At the r²SCAN level, PdZnZr4 (P4/mmm, no. 123) shows an absorption cross section per particle volume (C_abs/V) for a small sphere immersed in water, 400 to 700 nm of 13 μm²/μm³ and an absorption cross section per particle volume (C_abs/V) for a small sphere immersed in water, 700 to 1350 nm of 4.2 μm²/μm³.
At the r²SCAN level, GeNa2Rh2Se6 (C2/m, no. 12) shows an electric field gradient Vzz at Ge of 4.43 ×10²¹ V/m², a ηQ(Ge) of 0.74, a magnitude of CQ(Ge) of 21.0 MHz and a maximum germanium nuclear quadrupole resonance (NQR) frequency of 3.34 MHz.
According to r²SCAN, ReAl6 (Cmcm) has a compression modulus of 122 GPa.
At the r²SCAN level, As6Sc5Ti (C2/m, no. 12) shows a DOS at EF of 0.24 per eV per atom.
According to r²SCAN, Y2IrAu3Ga4 (P-4m2) has a Ga 4s electron count per atom (filled states) of 1.2, a Ga 4s-band center vs. EF (occupied states) of -7.06 eV, a Ga 4p electron count per atom (filled states) of 2.4 and a Ga 4p-band center vs. EF (occupied states) of -3.57 eV.
According to r²SCAN, Ag2Al3Sr2 (C2/m, no. 12) has an Im ε_inter at ħω = 0.5 eV of 51, an Im ε_inter at ħω = 0.75 eV of 33, an Im ε_inter at ħω = 1 eV of 24, an Im ε_inter at ħω = 1.25 eV of 22, an Im ε_inter at ħω = 1.5 eV of 21 and an Im ε_inter at ħω = 2 eV of 17.
According to r²SCAN, La2ScSn2 (P4/mbm, no. 127) has an E_f of -0.82 eV per atom.
At the r²SCAN level, AgF6RuTl (C2, no. 5) shows an energy above the ground-state hull of 29 meV/atom, a cohesive energy of 3.68 eV per atom, a density ρ of 5.37 g/cm^3 and a formation energy per atom including spin-orbit coupling of -1.817 eV per atom.
According to r²SCAN, AcNaO6Te2 (C2/c, no. 15) has an electric field gradient Vzz at Te of -45.8 ×10²¹ V/m² and a ηQ(Te) of 0.32.
At the r²SCAN+U level, GaMnNbO6 (P4_2nm, no. 102) shows a highest spin moment in any atom-centred sphere of 2.61 μB and a min E(other magnetic orders) − min E(altermagnetic orders) of -7.2 meV per magnetic atom.
At the r²SCAN level, Sr2ZnRuO6 (P21/c) shows a Sr 4d partial density of states at the Fermi level per eV per Sr atom of 0.072, a Zn 3d partial density of states at the Fermi level per eV per Zn atom of 0.024, a Ru 4d partial density of states at the Fermi level per eV per Ru atom of 1.75 and an O 2p partial density of states at the Fermi level per eV per O atom of 0.44.
At the r²SCAN level, Sc3PSe2 (Immm) shows a nearest-neighbour bond length d(Sc–P) of 2.58 Å and a nearest-neighbour bond length d(Sc–Se) of 2.70 Å.